r²SCAN gives Ca6PdIn5 (Immm, no. 71) an ε′(633 nm) of -6.4 and an imaginary part of the dielectric constant at a wavelength of 633 nm of 9.2.

r²SCAN gives VMn3Rh4 (Pmmm, no. 47) an ε′(633 nm) of -3.2 and an imaginary part of the dielectric constant at a wavelength of 633 nm of 29.

r²SCAN predicts that CaZn2 (P63/mmc) has an ε′(633 nm) of -13 and an imaginary part of the dielectric constant at a wavelength of 633 nm of 17.

r²SCAN predicts that SrAu5 (P6/mmm, no. 191) has an ε′(633 nm) of -3.3 and an imaginary part of the dielectric constant at a wavelength of 633 nm of 11.